DFT results

Within one-shot HSE06 on r2SCAN+rVV10 orbitals and geometries, an antipolar Pbca ZrO2 (001) slab in vacuum (4 cation layers) (indices based on a 10.1 × 5.3 × 5.1 Å unit cell, bare surfaces) (remark: not checked against measurements; it may have no barrier to the lower form; only metastable; the k-mesh can miss a band edge) is found to have a two-surface average ionization energy (IE) of 7.75 eV, an E_ea averaged over the two sides of 2.64 eV and a computed band gap (counting any surface states) of 5.10 eV. Within r2SCAN+rVV10, a freestanding (100)-oriented tetragonal Hf0.5Zr0.5O2 (P42/nmc) thin film with a thickness of 8 cation layers (indexed using lattice parameters 3.6, 3.6 and 5.2 Å, alternating planes of hafnium and zirconium, uptake of 1 H2O per 37 Å² cell on each face) (remark: the same calculation in HSE06 missed its lab check; it may have no barrier to the lower form; sensitive to the arrangement of H; only metastable; the k-mesh can miss a band edge) is found to have an ionization energy (IE) from the bulk VBM to the higher of the two faces' vacuum levels of 7.89 eV and an ionisation energy from the bulk band edge (face with the lower vacuum level) of 6.84 eV.